DFT results

ordered SnSSe0.5Te0.5 (space group No. 156), -2% isotropic strain within the (0001) plane by PBE+D3(BJ) -> εzz (z normal to the (0001) plane) 1.682 %
TiTaRu2 (space group No. 123), +1% [001] uniaxial strain by PBE -> density of states within about 0.2 eV of the Fermi energy 0.777 states/eV per atom, mean magnitude of the group velocity on the Fermi surface 3.331 10⁵ m/s, strain energy 0.254 meV per atom, uniaxial stress (tension positive) 0.870 GPa
La3Ir8Ag (space group R3m), +1.5% biaxial strain in the (0001) plane, other dimensions held by PBEsol -> density of states within about 0.4 eV of the Fermi energy 0.784 states/eV per atom, strain energy 11.38 meV per atom, average in-plane normal stress (+ tensile, − compressive) 6.466 GPa
ordered CdS0.5Te0.5 (space group No. 160) by HSE06 -> computed energy gap 0.92 eV
TaNb5AsP5 (space group No. 8), +2.25% biaxial (010) strain at constant perpendicular cell length by PBEsol -> strain energy 20.70 meV per atom, average in-plane normal stress (+ tensile, − compressive) 9.116 GPa
Ni4AgCuSn2 (space group No. 123) by SevenNet-l3i5 (machine-learned potential) (remark: doubtful: it relaxed to a cell whose proportions differ from the given one's by over 8%; without LO-TO splitting) -> highest Γ-point phonon frequency 228 1/cm
Cd2SnGeO6 (space group R3) by PBEsol -> harmonic mean of the directional hole effective masses 1.976 m0
FePtPd2 (space group No. 216) by PBE -> density of states within about 0.2 eV of the Fermi energy 0.785 states/eV per atom, mean magnitude of the group velocity on the Fermi surface 2.995 10⁵ m/s, spin polarisation in the vicinity of the Fermi level -19.65 %, largest local spin magnetic moment μ_spin 3.216 μB
ordered Pd2Ge0.5Si0.5 (space group No. 187), pressurized to 6 GPa by PBEsol -> density of states within about 0.2 eV of the Fermi energy 0.487 states/eV per atom
Fe3Co3Ga2C (space group No. 99), pressurized to 3 GPa by PET-OMat-S (machine-learned potential) -> cell volume per atom 11.0 Å³ per atom
Pt3Zn3Sb2 (space group Pmm2), at 2 GPa by PBEsol -> unit-cell parameter a 4.811 Å, b-axis lattice constant 6.100 Å, c-axis lattice parameter 4.539 Å, crystal density 12.78 g/cm^3, ⟨dNN⟩ 2.625 Å, shortest Zn–X distance (X in the first shell) 2.565 Å
Nb5C6 (space group No. 193) by MACE-MPA-0 (machine-learned potential) -> cell volume per atom 12.1 Å³ per atom